First-principles data

Compound & Space group & Case & Functional & Remark & Result \\
\hline
alpha-quartz SiO2 & P3221 & Al on Si's site next to C on O's site & DFT-HSE06 & Al_Si–C_O(0) is lower with its parts further apart & pair binding energy for neutral pair from neutral constituents (positive if bound) 1.93 eV \\
C & Fd-3m & P on C's site next to P on C's site & DFT-HSE06 & P_C–P_C(0) is lower with its parts further apart & pair binding energy for neutral pair from neutral constituents (positive if bound) -0.01 eV \\
β-Ga2O3 & C2/m & Sn on Ga's site next to a vacancy of O & DFT-HSE06 & - & pair binding energy for Fermi level in the middle of the gap (positive if bound) -0.85 eV \\
monoclinic ZrO$_{2}$ & P2$_{1}$/c & N–Ca defect pair (NO–CaZr) & DFT-HSE06 & the host may rearrange around Ca_Zr–N_O(0); the host may rearrange around Ca_Zr(0) & pair binding energy for neutral pair from neutral constituents (positive if bound) 2.67 eV \\
molybdenite (MoS$_{2}$) & P6$_{3}$/mmc & H–Nb defect pair (H$_{\mathrm{i}}$–Nb$_{\mathrm{Mo}}$) & DFT-HSE06 & - & pair binding energy for Fermi level at the valence band maximum (positive if bound) 0.51 eV; pair binding energy for Fermi level in the middle of the gap (positive if bound) 0.51 eV; pair binding energy for Fermi level at the conduction band minimum (positive if bound) -0.10 eV \\
cubic BAs & F$\bar{4}$3m & C–Be defect pair (CAs–BeB) & DFT-HSE06 & - & pair binding energy for Fermi level in the middle of the gap (positive if bound) -0.13 eV; pair binding energy for Fermi level at the conduction band minimum (positive if bound) -0.13 eV \\
diamond-cubic Ge & Fd-3m & vacancy of Ge next to a vacancy of Ge & DFT-r2SCAN & - & pair binding energy for v$_{\mathrm{Ge}}$[0] + v$_{\mathrm{Ge}}$[0] → (v$_{\mathrm{Ge}}$-v$_{\mathrm{Ge}}$)[0] (positive if bound) 1.14 eV; pair binding energy for v$_{\mathrm{Ge}}$[−] + v$_{\mathrm{Ge}}$[0] → (v$_{\mathrm{Ge}}$-v$_{\mathrm{Ge}}$)[−] (positive if bound) 1.29 eV \\
rhombohedral LaAlO3 & R-3c & N on O's site next to Sr on La's site & DFT-r2SCAN & - & pair binding energy for N$_{\mathrm{O}}$[4+] + Sr$_{\mathrm{La}}$[−] → (N$_{\mathrm{O}}$-Sr$_{\mathrm{La}}$)[3+] (positive if bound) 0.37 eV \\